{"compound": "NiRh7Pd2", "space_group": "C2", "method": "HISS", "calculated bandgap energy [eV]": 0.00}
{"compound": "Mg₃Hg₂Zn₃S₈", "space_group": "P3m1", "system": "fixed Cd₃Hg₂Zn₃S₈ cell", "method": "HSE06", "calculated bandgap energy [eV]": 1.92}
{"compound": "L12 Ni3Fe", "space_group": "Pm-3m", "method": "HSE06", "calculated bandgap energy [eV]": 0.00}
{"compound": "CdHg₃STe₃", "space_group": "Amm2", "system": "fixed MgHg₃STe₃ cell", "method": "r2SCAN", "calculated bandgap energy [eV]": 0.00}